Computed values

Zr2S3Se (Fmm2), at 4 GPa
functional: vdW-DF
mean density of states in a window of roughly ±0.2 eV centred on EF: 0.424 states/eV per atom

α-MoB2 (P6/mmm)
functional: AM05
mean density of states in a window of roughly ±0.2 eV centred on EF: 0.492 states/eV per atom
Fermi velocity averaged over the Fermi surface: 6.469 10⁵ m/s